DFT results

Crystal, Theory, Remark, Decadic logarithm of the forward rate coefficient in s⁻¹ at 200 °C, Decadic logarithm of the forward rate coefficient in s⁻¹ at 300 °C, Decadic logarithm of the forward rate coefficient in s⁻¹ at 400 °C, "log10 of the site-normalized backward rate constant in s⁻¹ at unit coverages, 300 °C"
COOH* dissociation into CO* and OH* on Ru(10-11), harmonic transition-state theory on rev-vdW-DF2, this method missed its lab check on barriers, 8.4, 9.4, 10.2, -0.7